m-HfO2 (-111) slab in vacuum (P21/c, 6 cation layers), bare, doped with 1 N for O and 1 F for O per 44 Å² cell, dopants in the outermost cation layer by r²SCAN on r²SCAN+rVV10 geometries (remark: not checked against measurements) → solution energy (taking up HF and NH3 and giving off H2O) 0.969 eV per N, Δ(E_vac,near − E_vac,far) on doping (faces near to and far from the dopants) -0.45 eV